Calculated properties

Task: estimate the r²SCAN result for tetragonal Ni9CeSi4 (I4/mcm).
Answer: g(EF) 0.79 per eV per atom

Task: estimate the r²SCAN result for monoclinic BiSc4AsSe2 (P2/m).
Answer: average Bader volume of Sc 11.8 Å3, average Bader volume of Bi 36.8 Å3, average Bader volume of As 31.4 Å3 and average Bader volume of Se 30.8 Å3

Task: estimate the r²SCAN result for hexagonal SmCsO2 (P63/mmc).
Answer: m* of holes parallel to the (001) plane 3.5 m0 and mh* along c 1.7 m0

Task: estimate the r²SCAN result for rhombohedral Zn2AgMg4Sr (R-3m).
Answer: real part of the dielectric function at 633 nm -20 and imaginary part of the dielectric constant at a wavelength of 633 nm 20

Task: estimate the r²SCAN result for LaZn2InAl (I-4m2).
Answer: unscreened intraband plasma energy 4.50 eV, lowest principal unscreened plasma frequency 3.34 eV, lowest plasmon energy 12.82 eV, percentage of solar radiation absorbed by an opaque slab 41 %, VLT (10 nm film) 18 % and width of the hyperbolic region 0.00 eV

Q: What does r2SCAN+U give for triclinic V3Sc2O8 (P-1)?
A: The energy above the convex hull is 9 meV per atom and the calculated density is 4.34 g/cm³.

Q: What does r²SCAN give for tetragonal GaInZnS4 (I-4)?
A: The average Bader volume of Zn is 13.4 Å3, the average Bader volume of In is 18.6 Å3, the average Bader volume of Ga is 12.4 Å3 and the average Bader volume of S is 28.8 Å3.

Task: estimate the r2SCAN+rVV10 shifted to the HSE06 gap result for trigonal VTiAt6 (P-31m).
Answer: theoretical energy difference ΔE (absorption onset minus band gap) 0.12 eV, direct absorption onset at α = 10 μm⁻¹ 1.32 eV, α_direct at λ = 589 nm 14 per μm and ideal PCE at 0.5 μm absorber thickness (direct transitions only) 29.4 %

Q: What does r²SCAN give for rhombohedral AlCuF6 (R-3)?
A: The volume is 11 A^3/atom.

Task: estimate the r²SCAN result for CaCu6Sn6 (Immm).
Answer: g(EF) 0.30 per eV per atom

Q: What does r2SCAN+rVV10 give for tetragonal SnAlCuSe4 (I-4)?
A: The C16 is 0.6 GPa.

Q: What does r²SCAN give for orthorhombic AgSrBaGe3 (Fmmm)?
A: The absolute value of eQV_zz/h at the strontium nucleus is 4.80 MHz, the maximum strontium nuclear quadrupole resonance (NQR) frequency is 0.791 MHz, the EFG tensor eigenvalue Vzz for Ag is 12.8 ×10²¹ V/m² and the (Vxx − Vyy)/Vzz at the Ag site is 0.01.